interstitial N atom beneath the ScSi(010) surface with Sc termination, axes c < a < b, 1.7 N atoms/nm², most stable site within 2.15 Å below the surface by RPBE on rescaled rev-vdW-DF2 geometries (remark: the same calculation in rev-vdW-DF2 missed its lab check on pure metals; reference state: run without spin, though it may be magnetic) => energy with respect to surface-adsorbed N 0.51 eV
interstitial N atom beneath the Al$_3$Ta(110) surface with Al termination, 4.3 N/nm² adlayer (3 per cell), weakest-bound atom placed in its most stable position at most 2.15 Å beneath the surface, all others adsorbed by BEEF-vdW on rescaled rev-vdW-DF2 geometries (remark: the same calculation in rev-vdW-DF2 missed its lab check on pure metals) => energy with respect to surface-adsorbed N 0.13 eV
interstitial N atom beneath the NiAl(100) surface with Al termination, energetically most favourable site 2.15–4.3 Å into the slab, at 1.5 N atoms per square nanometre by rev-vdW-DF2 (remark: this method missed its lab check on pure metals) => energy with respect to surface-adsorbed N 2.59 eV
Rh(100) with subsurface interstitial N, adsorbate density 10.4 N nm⁻² (6/cell), lowest-energy position of the weakest-bound atom for depths from 2.15 to 4.3 Å, remaining adsorbates on the surface by r2SCAN+rVV10 on rescaled rev-vdW-DF2 geometries (remark: the same calculation in rev-vdW-DF2 missed its lab check on pure metals; reference state: metastable, as a structure with two adatoms bonded lies lower) => energy with respect to surface-adsorbed N 0.36 eV
N at a subsurface interstitial site of the Al/Ru-terminated RuAl(110) surface, 5.3 N/nm² adlayer (4 per cell), weakest-bound atom placed in its most stable position at most 2.15 Å beneath the surface, all others adsorbed by BEEF-vdW on rescaled rev-vdW-DF2 geometries (remark: the same calculation in rev-vdW-DF2 missed its lab check on pure metals) => energy with respect to surface-adsorbed N 0.99 eV